Calculated properties

PBE0-D3(BJ) run on gas-phase reaction SiHCl3 → SiCl3 + H finished: Si-H distance to the leaving ligand in the reactant = 1.468 Å, total Wiberg-Mayer bond order to the leaving ligand = 0.87, relaxed force constant of the bond that breaks = 304 N/m, Bader charge on the leaving ligand in the reactant = -0.64 e, electronic dissociation energy to unrelaxed fragments = 381 kJ/mol
PBE0-D3(BJ) run on gas-phase reaction SiH4 → SiH3 + H finished: Si-H distance to the leaving ligand in the reactant = 1.484 Å, total Wiberg-Mayer bond order to the leaving ligand = 0.98, relaxed force constant of the bond that breaks = 286 N/m, Bader charge on the leaving ligand in the reactant = -0.67 e, electronic dissociation energy to unrelaxed fragments = 385 kJ/mol
PBE0-D3(BJ) run on the gas-phase reaction SiH2Cl2 → SiHCl2 + H finished: Si-H distance to the leaving ligand in the reactant = 1.474 Å, total Wiberg-Mayer bond order to the leaving ligand = 0.90, relaxed force constant of the bond that breaks = 296 N/m, Bader charge on the leaving ligand in the reactant = -0.65 e, electronic dissociation energy to unrelaxed fragments = 380 kJ/mol
PBE0-D3(BJ) run on gas-phase reaction SiH2Et2 → SiHEt2 + H finished: Si-H distance to the leaving ligand in the reactant = 1.492 Å, total Wiberg-Mayer bond order to the leaving ligand = 0.94, relaxed force constant of the bond that breaks = 273 N/m, Bader charge on the leaving ligand in the reactant = -0.69 e, electronic dissociation energy to unrelaxed fragments = 388 kJ/mol